{"formula": "GaN(0001) 2×2 (N adatoms, H-covered)", "case": "neutral P atom on N's site, 1.05 nm² cell", "xc": "rev-vdW-DF2//r2SCAN+rVV10", "remark": "r2SCAN+rVV10 missed its lab check", "energy of segregation from the sixth atomic layer into an adatom's place, negative when favourable [eV]": -2.23, "E(layer 2) − E(layer 6) [eV]": -2.78, "E_seg(6→4), negative = favourable [eV]": -0.23}
{"formula": "clean Ge(111)-2×2 with adatoms", "case": "neutral Se atom on Ge's site, 1.66 nm² cell", "xc": "r2SCAN+rVV10", "remark": "this method missed its lab check; the dopant has lost some of that site's bonds", "energy of segregation from the sixth atomic layer into an adatom's place, negative when favourable [eV]": -1.94, "E(layer 2) − E(layer 6) [eV]": -1.48}